{"compound": "Ge3Si5", "space_group": "Amm2", "system": "-2% biaxial strain in the (100) plane", "method": "Tersoff (force field)", "volume per atom [Å³ per atom]": 20.4}
{"compound": "SnPS3", "space_group": "P21/c", "system": "+1.5% biaxial strain in the (001) plane, other dimensions held", "method": "PET-OMat-S (machine-learned potential)", "E_strained − E_unstrained [meV atom⁻¹]": 1.521, "mean biaxial stress (tension positive) [GPa]": 0.620}
{"compound": "rhombohedral GaIn2AlO6", "space_group": "R3, no. 146", "method": "PBEsol", "elastic stiffness constant C13 [GPa]": 118.1, "elastic stiffness constant C33 [GPa]": 292.0, "elastic stiffness constant C44 [GPa]": 74.64, "polycrystalline Poisson's ratio ν (Hill average)": 0.314, "longitudinal acoustic velocity (polycrystalline average) [km s⁻¹]": 6.853, "polycrystalline shear wave velocity [km s⁻¹]": 3.572}
{"compound": "trigonal In3AlN4", "space_group": "P3m1, no. 156", "method": "GFN1-xTB (tight binding)", "volume per atom [Å³ per atom]": 16.1}